Q: What does LDA give for ordered Cd0.5Mg0.5Te (No. 25) (remark: doubtful: it includes the strain energy of another functional's geometry)?
A: The formation energy is -0.59 eV per atom.

Q: What does LDA give for IrTaO4 (I41md)?
A: The volume is 11.0 Å³ per atom.

Task: estimate the r²SCAN result for CuIn3P2Te2 (No. 115) (remark: doubtful: the gap is so narrow that the bands may be inverted).
Answer: hole mass (harmonic mean over directions) 0.115 m_e

Q: What does SevenNet-0 (machine-learned potential) give for ordered In0.5Al0.5P0.5Sb0.5 (No. 160)?
A: The volume is 28.0 Å³ per atom.